DFT results

intermetallic AuSn₂ in #139, (001) face, 6.5 Å thick layer by GGA-PBEsol → mean distance to the nearest neighbour 2.959 Å, distance between the film's outermost nuclei 3.704 Å, shortest distance between two atoms 2.959 Å
iron nickel boride (Fe₃NiB₂) in #42 by GGA-PBE → density of states within about 0.2 eV of the Fermi level 0.701 states/eV per atom, spin polarisation near the Fermi level -16.51 %, largest spin moment on one atom 2.033 μB
titanium iridium platinum silicide (Ti₂IrPtSi₄) in #6 by r²SCAN → density of states within about 0.4 eV of the Fermi level 0.409 states/eV per atom
indium phosphide (InP), (110)-oriented film, approx. thickness 8 Å, N instead of the outermost P by HSE06@PBE → ionization potential 5.36 eV
δ-TiN, neutral oxygen interstitial (Oᵢ), 32-atom supercell, Ti-rich conditions by SevenNet-0 (machine-learned potential) → formation energy 1.13 eV
Rh3Si2 in P-3m1 by WC → density of states within about 0.2 eV of the Fermi level 0.237 states/eV per atom
TlAs in F-43m by GGA-PBE → lattice constant a 6.341 Å, density 7.276 g/cm³, mean distance to the nearest neighbour 2.746 Å, shortest distance between two atoms 2.746 Å
titanium aluminum silicide (TiAlSi) in #6 by MACE-MPA-0 (machine-learned potential) → energy of mixing from TiSi2 and TiAl2 in the Cmcm structure -3.133 meV/atom
Ge₄Si₃C in #156 by GGA-PBEsol → calculated band gap 0.00 eV
lithium scandium telluride (LiScTe₄) in #14, bismuth at the tellurium position (BiTe) (next to 1 Li, 2 Sc and 1 Te), 1 out of 16 by GGA-PBEsol (remark: doubtful: the moment doesn't fit the electron count, so bands are partly filled on this k-mesh) → net spin moment of the cell 0.555 μB, largest spin moment on one atom 0.096 μB
titanium tantalum nitride (TiTa₂N₃) in #139, (001) face, 13.0 Å thick layer by PET-OMAD-S (machine-learned potential) → surface energy 0.95 J/m²
lautite (CuAsS), neutral copper-on-arsenic antisite defect (CuAs), supercell of 24 atoms by r²SCAN → mean outward shift of the defect site's first shell of neighbours 0.029 Å, largest shift of a host atom 0.204 Å
SnMg₄SiO₈ in #216, neutral tin-on-magnesium antisite defect (SnMg), supercell size: 28 atoms, reference: pure elements by MACE-MPA-0+D3(BJ) (machine-learned potential) → formation energy 4.73 eV
indium gallium aluminum oxide (In₂GaAlO₆) in #187, neutral vacancy on the indium sublattice (VIn), supercell size: 30 atoms, reference: pure elements by LAK (remark: doubtful: it includes the strain energy of another functional's geometry) → formation energy 9.89 eV
MoW₃S₂Se₆ in #156 by PBE+D3(BJ) → lattice constant a 3.245 Å, lattice constant c 25.20 Å
gallium aluminum phosphide (GaAl₂P₃) in #156, (112̄0) face, 9.7 Å thick layer by revPBE → ionization potential 5.44 eV